{"formula": "In3Ga2AlAs6", "sg": "P3m1", "case": "neutral Ga self-interstitial (Ga(i)), 36-atom supercell", "xc": "DFT-PBE", "computed gap between filled and empty levels [eV]": 0.000}
{"formula": "MgCdSn2O6", "sg": "Cm", "case": "neutral Sn vacancy (V(Sn)) (site 2 of 2), 30-atom supercell", "xc": "HSE06+D3(BJ)", "computed gap between filled and empty levels [eV]": 0.784, "net spin moment of the cell [μB]": 4, "largest spin moment on one atom [μB]": 0.909}
{"formula": "Ga3AlSb2As2", "sg": "Pmm2", "xc": "DFT-PBEsol", "computed gap between filled and empty levels [eV]": 0.160}
{"formula": "Ge11Si", "sg": "P1", "case": "neutral Si-on-Ge antisite defect (Si(Ge)) (site 3 of 11), 36-atom supercell", "xc": "DFT-PBE", "computed gap between filled and empty levels [eV]": 0.187}
{"formula": "In3GaTe2Se2", "sg": "P3m1", "case": "neutral Se-on-Te antisite defect (Se(Te)) (next to 3 In), 32-atom supercell", "xc": "PBE+D3(BJ)", "computed gap between filled and empty levels [eV]": 0.134}
{"formula": "Ca2WMoO8", "sg": "C2", "case": "N-on-O substitution (N(O)) (site 1 of 4), dopant: N, 12.5%", "xc": "PBE0@PBE", "computed gap between filled and empty levels [eV]": 2.664, "net spin moment of the cell [μB]": 1, "largest spin moment on one atom [μB]": 0.248}
{"formula": "Mo4Se7Te", "sg": "Pm", "case": "neutral Mo vacancy (site 2 of 4), 24-atom cell", "xc": "DFT (LDA)", "computed gap between filled and empty levels [eV]": 0.000}
{"formula": "trigonal tellurium", "case": "substitutional I (I(Te)), 3.7% I doping, +1% biaxial strain in the (0001) plane", "xc": "DFT-PBE", "computed gap between filled and empty levels [eV]": 0.000}
{"formula": "BiSbSeTe2", "sg": "R3m", "xc": "r2SCAN+D3(BJ)", "computed gap between filled and empty levels [eV]": 0.178}
{"formula": "sylvanite (AuAgTe4)", "case": "neutral interstitial H atom (H(i)), 24-atom supercell", "xc": "DFT (LDA)", "computed gap between filled and empty levels [eV]": 0.000}
{"formula": "SnPb2Si3Ge6", "sg": "P31m", "case": "neutral Pb-on-Si antisite defect (Pb(Si)) (next to 3 Ge and 1 Pb), 36-atom supercell", "xc": "HSE03", "remark": "doubtful", "computed gap between filled and empty levels [eV]": 0.143}
{"formula": "YSc3AlN5", "sg": "Cm", "case": "Mn substituting for Sc (site 3 of 3), 1 in 9", "xc": "PBE0", "computed gap between filled and empty levels [eV]": 1.966, "net spin moment of the cell [μB]": 4, "largest spin moment on one atom [μB]": 3.507}
{"formula": "t-selenium", "case": "substitutional Cl (Cl(Se)), site fraction 1/27", "xc": "DFT-PBEsol", "computed gap between filled and empty levels [eV]": 0.000}
{"formula": "CsPt2Se3", "sg": "R-3m", "case": "P-on-Se substitution (P(Se)), site fraction 1/12", "xc": "DFT (LDA)", "computed gap between filled and empty levels [eV]": 0.000}
{"formula": "Ge5SiN8", "sg": "I-4", "case": "neutral N self-interstitial (N(i)), 28-atom supercell", "xc": "HSE06@PBE", "computed gap between filled and empty levels [eV]": 1.470, "net spin moment of the cell [μB]": 1, "largest spin moment on one atom [μB]": 0.182}
{"formula": "PdTa2N3Br3", "sg": "Cm", "case": "Te-on-Br substitution (Te(Br)) (site 3 of 3), site fraction 1/9", "xc": "PBE+D3(BJ)", "computed gap between filled and empty levels [eV]": 0.000, "computed widest gap near the Fermi level [eV]": 0.220}
{"formula": "Pb3Se2Te", "sg": "P-3m1", "case": "Ga-on-Pb substitution (Ga(Pb)) (next to 3 Se and 3 Te), -1.5% (0001) biaxial strain ({111} of the parent cubic lattice), 16.7% Ga-doped", "xc": "DFT-r2SCAN", "computed gap between filled and empty levels [eV]": 0.000}
{"formula": "Sn2Si3Ge5", "sg": "Cm", "case": "neutral Sn vacancy (V(Sn)), 30-atom supercell", "xc": "r2SCAN+rVV10", "computed gap between filled and empty levels [eV]": 0.000}
{"formula": "InGaSe2", "sg": "P-6m2", "case": "neutral In vacancy (V(In)), 32-atom supercell", "xc": "DFT (LDA)", "computed gap between filled and empty levels [eV]": 0.000}
{"formula": "ZnCdO2", "sg": "P-4m2", "case": "Mg substituting for Cd, 1 in 8", "xc": "DFT-PBEsol", "computed gap between filled and empty levels [eV]": 0.098}
{"formula": "BaSn2", "sg": "P-3m1", "xc": "WC", "computed gap between filled and empty levels [eV]": 0.000}
{"formula": "In4AsP3", "sg": "P-43m", "case": "neutral P vacancy, 32-atom cell", "xc": "PBEsol+D3", "remark": "doubtful: the moment doesn't fit the electron count, so bands are partly filled on this k-mesh", "computed gap between filled and empty levels [eV]": 0.000}
{"formula": "WMo3Se8", "sg": "P-6m2", "case": "neutral Mo vacancy (site 1 of 2), 36-atom cell", "xc": "DFT (LDA)", "remark": "doubtful: the moment doesn't fit the electron count, so bands are partly filled on this k-mesh", "computed gap between filled and empty levels [eV]": 0.000}
{"formula": "In3GaAsSb3", "sg": "Pmm2", "case": "neutral Ga vacancy, 32-atom cell", "xc": "DFT-PBEsol", "computed gap between filled and empty levels [eV]": 0.000}
{"formula": "CdHg4S5", "sg": "Imm2", "xc": "DFT-r2SCAN", "computed gap between filled and empty levels [eV]": 0.083}
{"formula": "2H-molybdenum disulfide", "sg": "P63/mmc", "case": "Fe-on-Mo substitution (Fe(Mo)), site fraction 1/8", "xc": "PBE+D3(BJ)", "computed gap between filled and empty levels [eV]": 0.065}
{"formula": "InGaPSb", "sg": "Pmm2", "case": "under -1.6% of biaxial strain in the (001) plane (on the ordered crystal's own axes)", "xc": "DFT-HSE06", "remark": "doubtful: the step to a band edge, which was taken from another method's bands, may not hold here", "computed gap between filled and empty levels [eV]": 0.000}
{"formula": "Cd2Sn2SSe3", "sg": "R3m", "case": "neutral Sn vacancy (next to 6 Se), 32-atom cell", "xc": "RPBE", "computed gap between filled and empty levels [eV]": 0.000}
{"formula": "rhombohedral silver bismuth selenide", "sg": "R-3m", "case": "Sb-on-Se substitution (Sb(Se)), dopant: Sb, 12.5%", "xc": "MS2", "computed gap between filled and empty levels [eV]": 0.000}
{"formula": "In3GaP2As2", "sg": "Pmm2", "case": "neutral In-on-P antisite defect (In(P)) (next to 2 Ga and 2 In), 32-atom supercell", "xc": "DFT-r2SCAN", "computed gap between filled and empty levels [eV]": 0.000}
{"formula": "Ga3AlSb4", "sg": "Pm", "case": "In-on-Al substitution (In(Al)) (site 1 of 2), site fraction 1/4", "xc": "DFT-PBE", "computed gap between filled and empty levels [eV]": 0.000}
{"formula": "MoSeTe", "sg": "P63mc", "case": "neutral Mo self-interstitial (Mo(i)), 24-atom supercell", "xc": "rev-vdW-DF2", "computed gap between filled and empty levels [eV]": 0.000}